Q: What does PBEsol give for a Ca-for-Ba substitution in cubic BaNbO$_3$ (on 1 of 8 sublattice sites)?
A: The length of lattice vector a is 4.062 Å, the avg. dopant–NN distance (12 neighbors) is 2.832 Å and the volume change per atom is -0.803 %.